Computed values

crystal; space group; theory; result
ordered Li2Sn0.5Si0.5S3; Cm; r2SCAN+SOC; ΔH_f -1.14 eV per atom
TaPt2Cu; I4/mmm; DFT-r2SCAN; cell volume per atom 14.8 Å3/atom